{"compound": "CaTi₄Rh₅", "space_group": "P4/mmm, No. 123", "method": "linear response in r2SCAN", "r2SCAN e-ph coupling parameter λ (incl. SOC correction, if any)": 1.28}
{"compound": "L10 MnPd", "method": "r2SCAN+DMFT at 600 K with a fixed double counting", "DMFT luminous transmittance of a 10 nm thick metallic film [%]": 18, "band gap in the paramagnetic state (DMFT optics) [eV]": 0.0, "ratio of DMFT to DFT optical spectral weight up to 0.5 eV [%]": 38, "DMFT absorption coefficient at 5000 nm [per μm]": 27.9, "DMFT reflectance at 5000 nm [%]": 84, "α_sol (flat surface, DMFT) [%]": 37.2}
{"compound": "ordered Hg₀.₂₅Zn₀.₇₅Te", "space_group": "Pmn2₁, No. 31", "method": "r2SCAN+rVV10", "bulk modulus B [GPa]": 50}
{"compound": "NaTlO₂", "space_group": "R-3m, No. 166", "method": "HSE06", "calculated bandgap energy [eV]": 1.84}
{"compound": "SrSn₃Se₄", "space_group": "Pm, No. 6", "method": "optB86b-vdW", "volume [Å³ per atom]": 28.3}
{"compound": "HfSi₂O₆", "space_group": "C2/c, No. 15", "method": "r2SCAN", "density [g/cm3]": 4.66, "energy relative to competing phases [meV atom⁻¹]": 78, "E_coh [eV atom⁻¹]": 6.87}
{"compound": "ordered Mg₀.₂₅Hg₀.₂₅Zn₀.₅Te", "space_group": "I-42m, No. 121", "method": "r2SCAN+rVV10", "lattice thermal conductivity along the most conductive direction at 300 K (BTE, r2SCAN) [W/mK]": 2.38}
{"compound": "MoBe", "space_group": "Cmcm, No. 63", "method": "r2SCAN", "E_f [eV atom⁻¹]": -0.23}